Compound	Case	Theory	Remark	Result
amorphous Al2O3 with 7.2 OH per nm²	reaction O-[C2H5]* + MoO2Cl2 → O-MoO2Cl* + [C2H5]Cl at a full inhibitor layer of iodoethane (bound by EtI + H* → C2H5* + HI; 4.5 per nm²), 1.11 nm² cell	ωB97M-V//r²SCAN+rVV10	not checked against measurements; one patch of a glass that a learned potential made; the slab has a lower form	E(adsorbed products) − E(separated reactants) -1.05 eV; overall reaction energy, separated reactants to separated products -1.13 eV
dissociation of adsorbed PO into adsorbed O and P on Co(0001)	-	rev-vdW-DF2	not checked against measurements	reaction energy relative to isolated adsorbed species, without coadsorbate interactions -0.34 eV
otherwise H-covered Si(001)-2×1	reaction GaCl3(g) → GaCl2* + Cl* (dissociative adsorption) at neighbouring atoms of two dimers in one row (bare Si and bare Si), 2.36 nm² cell	RPBE//r²SCAN+rVV10	not checked against measurements	E(product) − E(separated reactants) -2.26 eV
pristine Ru(0001)	reaction Hf(NMe2)4 → C8H23HfN4* + H* (by C-H scission; Hf(NMe2)4 = tetrakis(dimethylamido)hafnium) at a full inhibitor layer of ethanethiol (bound by EtSH → C2H5S* + ½ H2; 6.3 per nm²), 1.57 nm² periodic slab model	optB88-vdW//r²SCAN+rVV10	not checked against measurements; a product has no bond to the surface, and might desorb	E(adsorbed products) − E(separated reactants) 0.63 eV